Computed values

crystal	space group	case	measured	functional	remark	result
CaZrO3	R-3c, No. 167	-	-	LAK	-	me* 0.72 m_e
MnPtCu2	I4/mmm, No. 139	-	-	PBEsol+DMFT	-	largest long-lived d-shell local moment in the paramagnetic state 3.788 μ_B; instantaneous d-shell moment (maximum over sites) 3.901 μ_B
HfVS2Te2	P-3m1	on the lattice of HfSnS2Te2	-	rVV10+SOC	-	near-Fermi-level density of states (DOS, window half-width ≈ 0.2 eV) 0.808 states/eV per atom; highest spin moment of any atom 1.539 μ_B; maximum absolute m_orb over all atomic sites 0.031 μ_B
CaSn2Te3	P-3m1	-	-	MACE-MPA-0 (machine-learned potential)	-	bulk modulus K 37 GPa
SrGa2O4	C2, No. 5	-	SrGa2O4 (phase not stated): optical gap = 4.7 eV (optical absorption)	DD-RSH-CAM	-	calculated band-gap energy 6.70 eV
LiBa4CuC2O10	I-42m, No. 121	-	-	r2SCAN meta-GGA	without LO-TO splitting	top zone-centre optical mode 1457 1/cm
W2Al	I4/mcm, No. 140	-	-	HSE06 hybrid DFT	-	lowest q = 0 optical phonon frequency ν_opt (minus sign if imaginary) 97.26 1/cm
Ba10LaMg	I4/mmm, No. 139	-	-	DFT (PBEsol)	-	ρ_calc 4.095 g/cm3; average nearest-neighbor distance ⟨dNN⟩ 4.007 Å; cell length a 6.380 Å; unit-cell edge length c 30.61 Å; Mg-site bond length averaged over the 8 nearest neighbours 3.785 Å